First-principles data

* Ta6NiRh5 (Immm): r2SCAN meta-GGA resistivity times mean free path along worst axis 8.74 ×10⁻¹⁶ Ω m²
* Eu2H2ICl (P4mm): r2SCAN meta-GGA electrons per atom (filled shells, Eu 5d) 1.2, band centre from the valence band top (filled shells, Eu 5d) -4.58 eV, electrons per atom (filled shells, Eu 4f) 7.0, band centre from the valence band top (filled shells, Eu 4f) -0.12 eV, electrons per atom (filled shells, H 1s) 1.2, band centre from the valence band top (filled shells, H 1s) -4.07 eV
* MnTiTe3 (#148): r2SCAN+rVV10 shear modulus 25.3 GPa, Young's modulus 64.7 GPa, Poisson ratio 0.28, density 6.12 g/cm³, hydrostatic bulk modulus 49.3 GPa, universal anisotropy index 0.31
* AgCrTeF2 (#123): r2SCAN meta-GGA shear modulus 35.6 GPa, Young's modulus 91.8 GPa, Poisson ratio 0.29, density 6.00 g/cm³, hydrostatic bulk modulus 60.7 GPa, universal anisotropy index 3.6
* SrAgP3O9 (#2): HSE06 hybrid DFT calculated least direct gap 5.21 eV, calculated band gap with spin-orbit coupling 5.02 eV
* niobium monoxide (NbO) (#221): r2SCAN meta-GGA states at the Fermi level 0.35 per eV per atom
* MoPd2Au2 (#164): r2SCAN meta-GGA energy of formation 0.0 eV per atom
* KIn2TiCl6 (#2): r2SCAN+U+rVV10 energy of formation -1.6 eV per atom
* CaRh2In2 (#127): r2SCAN meta-GGA unscreened plasma energy of free electrons 4.43 eV, least unscreened plasma energy over polarisations 3.75 eV, lowest plasmon 11.83 eV, plasmonic quality −ε1/ε2 at 633 nm 0.19, sunlight absorbed by an opaque piece 46 %, daylight through a 10 nm film 38 %
* C6N2Se2S2Cl2 (#14): r2SCAN+rVV10 electrons per atom (filled shells, C 2p) 2.4, band centre from the valence band top (filled shells, C 2p) -6.70 eV, electrons per atom (filled shells, N 2p) 3.5, band centre from the valence band top (filled shells, N 2p) -4.88 eV, electrons per atom (filled shells, Se 4p) 3.4, band centre from the valence band top (filled shells, Se 4p) -4.16 eV
* Ga2AlCrSe6 (#15): r2SCAN meta-GGA largest spin moment within a sphere 2.92 μB
* C11b Ti2Pd: r2SCAN meta-GGA elastic constant (C11) 242 GPa, elastic constant (C12) 100 GPa, elastic constant (C13) 127 GPa, elastic constant (C33) 182 GPa, elastic constant (C44) 87.4 GPa, elastic constant (C66) 69.9 GPa
* Ca2Pt4Ga3Al (#115): r2SCAN meta-GGA interband ε2 (0.5 eV) 87, interband ε2 (0.75 eV) 64, interband ε2 (1 eV) 50, interband ε2 (1.25 eV) 35, interband ε2 (1.5 eV) 25, interband ε2 (2 eV) 16
* C14H16FN5O3 (#2): r2SCAN+rVV10 nearest neighbours (H–N) 1.01 Å, nearest neighbours (C–H) 1.08 Å, nearest neighbours (C–O) 1.25 Å, nearest neighbours (C–N) 1.34 Å, nearest neighbours (C–C) 1.36 Å, nearest neighbours (C–F) 1.36 Å
* Sr2Pd4Ga3Sb (#115): r2SCAN meta-GGA nearest neighbours (Pd–Ga) 2.53 Å, nearest neighbours (Pd–Sb) 2.66 Å, nearest neighbours (Sr–Pd) 3.35 Å
* Au4Zn3Ga (#139): r2SCAN meta-GGA (remark: metallic, and in good metals electrons carry most of the heat) bulk over shear modulus 7.62, longitudinal sound speed 3.31 km/s, transverse sound speed 1.11 km/s, mean sound speed 1.26 km/s, Debye temperature 149 K, minimum lattice thermal conductivity 0.49 W/(m K)
* Na3Y2MnSe6 (#12): r2SCAN meta-GGA plasma frequency 0.56 eV, rms Fermi velocity 1.53 ×10⁵ m/s, resistivity times mean free path 260 ×10⁻¹⁶ Ω m², lowest plasma frequency 0.36 eV, highest plasma frequency 0.63 eV, resistivity times mean free path along best axis 197 ×10⁻¹⁶ Ω m²
* Sn5AsTe4 (I4): r2SCAN+rVV10 interband ε2 (0.5 eV) 5.9, interband ε2 (0.75 eV) 1.6, interband ε2 (1 eV) 5.3, interband ε2 (1.25 eV) 26, interband ε2 (1.5 eV) 65, interband ε2 (2 eV) 46
* Mg4GaSn4 (I4/mmm): r2SCAN meta-GGA interband ε2 (0.5 eV) 158, interband ε2 (0.75 eV) 103, interband ε2 (1 eV) 74, interband ε2 (1.25 eV) 63, interband ε2 (1.5 eV) 39, interband ε2 (2 eV) 26
* Cr2Ni9Sn (#123): r2SCAN meta-GGA resistivity times mean free path along worst axis 23.4 ×10⁻¹⁶ Ω m², spin polarisation of current 35 %
* Mg2Pd5Au (I4/mmm): r2SCAN meta-GGA interband ε2 (0.5 eV) 75, interband ε2 (0.75 eV) 36, interband ε2 (1 eV) 22, interband ε2 (1.25 eV) 16, interband ε2 (1.5 eV) 16, interband ε2 (2 eV) 17
* HgAlSeBr (#156): r2SCAN+rVV10 energy above hull 73 meV/atom, cohesive energy 2.94 eV/atom, density 5.53 g/cm³, formation energy with spin-orbit coupling -0.751 eV/atom
* MgGa2TeSe6 (#15): r2SCAN+rVV10 shifted to the HSE06 gap calculated onset above band gap 0.13 eV, onset of direct absorption at 10 per μm 1.90 eV, direct absorption at 589 nm 12 per μm, efficiency of an ideal solar cell 0.5 μm thick by direct absorption 27.4 %
* GdFe2Si2 (I4/mmm): r2SCAN meta-GGA site moments (Gd) 7.08 μB, site moments (Fe) 2.56 μB, site moments (Si) -0.09 μB